Calculated properties

MgZnPI (11-20) (P3m1, No. 156), 4.3 Å film | PBEsol | electron affinity 3.36 eV
TaReS2Te2 (Imm2), neutral S-on-Re antisite, 24-atom cell | r2SCAN | density of states within about 0.4 eV of the Fermi level 0.357 states/eV per atom
WAl4 (P1, No. 1), Cd incorporated on the Al sublattice (Cd_Al) (site 7 of 7), 1 in 24 | PET-OMAD-S (machine-learned potential) | substitution energy 0.86 eV
MnNiP (P-62m, No. 189) | PBEsol (remark: doubtful: the average over energy may be far from the value at the Fermi level itself, and can even change the other way) | spin polarisation near the Fermi level -47.38 %
GaAl5As2P4 (Cm) | PBE | volume 17.2 Å³ per atom
ordered Mg0.25Zn0.75O (I-42m, No. 121), Ni incorporated on the Zn sublattice (Ni_Zn) (site 1 of 2), 1 in 12 | PBEsol | substitution energy 2.54 eV
ordered In0.5Ga0.5P0.5As0.5 (Pmm2, No. 25) | HSE06 | calculated band gap 1.16 eV
Hf5CN4 (Immm, No. 71), neutral missing N atom (V_N) (site 2 of 2), 30-atom cell, from the pure elements | PET-MAD-S 1.6 (machine-learned potential) | defect formation energy 3.46 eV
GeSi2N4 (Pm, No. 6) | PBEsol | lattice constant a 7.740 Å | lattice constant b 2.966 Å | lattice constant c 7.768 Å
Na5LiC6 (Imm2) | PBEsol | mean electronic relative permittivity 2.744 | long-wavelength refractive index (mean over directions) 1.657
trirutile-type MgTa2O6, Mo incorporated on the Ta sublattice (Mo_Ta), 1 in 8 | PBE | lattice constant a 4.758 Å | lattice constant c 9.269 Å | mean distance from the doped site to its 6 nearest neighbours 1.991 Å | change in volume per atom -0.498 %
CaMg3O4 (Pm-3m, No. 221) | PBEsol | volume 10.6 Å³ per atom
chalcopyrite CuInSe2 (1 1 0), 10.2 Å film | r²SCAN+D3(BJ) | calculated smallest direct gap 0.813 eV [lab value: bulk CuInSe2 (chalcopyrite, I-42d): band gap = 0.98 eV]
monoclinic HfO2 (P21/c, No. 14) | HSE06@PBE | calculated widest gap near the Fermi level 5.892 eV | calculated gap between filled and empty levels 5.892 eV [lab value: band gap = 6.0 eV (monoclinic, approximate)]
MnP-type PdSi (Pnma), neutral Si vacancy, 32-atom cell, Si-rich | PBEsol | defect formation energy 1.11 eV
strontianite (SrCO3) (Pnma, No. 62), (0 0 1) surface plane, 8.5 Å film | PBE | calculated smallest direct gap 3.494 eV
TaNbC2 (P-6m2), V substituting for Ta (site 1 of 2), 1 in 9 | PBE | substitution energy 0.42 eV
AgPd2AuSn2 (P-3m1), (10-10) surface, 4.0 Å film | r2SCAN | work function 4.48 eV
ordered In0.25Ga0.25Al0.5N (Pmm2, No. 25), neutral missing Ga atom (V_Ga), 32-atom cell | HSE06@PBE | net spin moment of the cell 3 μB | largest spin moment on one atom 0.233 μB
GeGaSbTe4 (R3m) | rev-vdW-DF2 | density of states within about 0.2 eV of the Fermi level 0.414 states/eV per atom
2H-WSe2, Cl incorporated on the Se sublattice (Cl_Se), 1 in 16 | rev-vdW-DF2 | calculated widest gap near the Fermi level 0.267 eV | calculated gap between filled and empty levels 0.000 eV [lab value: undoped WSe2 (P63/mmc): band gap = 1.22 eV (indirect)]
ordered Ge0.5SiSn0.5C (1 0 0) (I-4m2, No. 119), 5.2 Å film | WC | calculated band gap 0.00 eV
PdNiSi2 (Pmm2), (110) surface, 9.1 Å film | SevenNet-l3i5 (machine-learned potential) | surface energy 0.80 J/m²
diamond (C), (1 1 0) surface plane, 5.0 Å film, hydrogen-capped | HSE06@PBE | calculated smallest direct gap 3.170 eV [lab value: bulk C (diamond, Fd-3m): smallest direct gap = 7.3 eV (Γ25'v to Γ15c)]
HfV2C3 (Immm) | PBEsol | mean distance from V to its 6 nearest neighbours 2.131 Å
In3NP2 (11-20) (P3m1, No. 156), 7.9 Å film | r²SCAN+rVV10 | ionization potential 5.42 eV
ordered W0.5Mo0.5Se1.75Te0.25 (Cm, No. 8), As incorporated on the Te sublattice (As_Te), 1 in 4 | r²SCAN+D3(BJ) | calculated widest gap near the Fermi level 0.913 eV | calculated gap between filled and empty levels 0.000 eV
Sb2SSeTe (R3m, No. 160) | PBE+D3(BJ) | lowest optical phonon at the zone centre (negative if imaginary) 49.85 cm⁻¹
WNb, (100) slab, about 10 Å thick, with Re for the outermost Nb | optB88-vdW | calculated band gap 0.00 eV
In4AlN2Sb3 (R3m, No. 160) | PBE | energy of formation 0.27 eV per atom
arsenopyrite (FeAsS), (0 1 0) surface plane, 8.4 Å film | r2SCAN (remark: doubtful) | work function 4.77 eV
ordered Ta0.25Nb0.75C (P-6m2, No. 187), neutral interstitial B (B_i), 32-atom cell | PBEsol | density of states within about 0.4 eV of the Fermi level 0.348 states/eV per atom